- Mo3Si4 in I4/mmm, (110) face: r2SCAN WF 4.33 eV
- AsTe5 in Cmmm, (010) face: r2SCAN+rVV10 WF 4.63 eV
- Sc6SiSe5 in C2/m, (10-1) surface: r2SCAN WF 3.12 eV
- NiCuZn2 in Pmmn, (001) surface, no spin: r2SCAN WF 4.69 eV
- InHf4S8 in F-43m, (100) face: r2SCAN WF 3.90 eV
- Zr5Al3C in P6_3/mcm, (10-10) face: r2SCAN WF 4.59 eV
- Hf2NbSi2 in P4/mbm, (310) face: r2SCAN WF 4.16 eV
- LiIrAl2 in Fm-3m, (331) surface: r2SCAN WF 4.02 eV
- MgNi3N in Pm-3m, (110) face, spin-unpolarized: r2SCAN WF 4.46 eV
- η2-CuAl in C2/m, (201) face: RPBE WF 4.15 eV
- NiGa2 in Im-3m, (321) face, spin-unpolarized: r2SCAN WF 4.40 eV
- ScFe4P2 in P42/mnm, (201) surface: r2SCAN WF 4.21 eV
- La3Mg3Ni2Rh in P-62m, (10-10) surface, no spin: r2SCAN WF 2.73 eV
- MoTc2B in Cmcm, (010) surface: r2SCAN WF 5.01 eV
- Ag3Br4 in R-3m, (11-20) face: r2SCAN+rVV10 WF 6.39 eV
- Hf6C5Sb2 in R-3m, (0001) surface: r2SCAN+rVV10 WF 4.81 eV
- Hf3C2S2 in R-3m, (0001) surface: r2SCAN WF 6.41 eV
- Ta3NbNi2 in Fmm2, (100) surface, no spin: r2SCAN WF 4.31 eV
- CrW2N3 in Cmcm, (010) face: r2SCAN WF 4.53 eV
- NiPd2Te2 in P321, (10-11) face, spin-unpolarized: r2SCAN WF 4.65 eV
- YPt2Cu7Au3 in Imm2, (100) face: r2SCAN WF 4.50 eV
- SrIrAl4 in Pmma, (001) surface: r2SCAN WF 2.59 eV
- NiPd4 in I4/m, (110) face: r2SCAN WF 4.64 eV
- La4Cu2Te3 in C2/m, (113) surface: r2SCAN WF 2.73 eV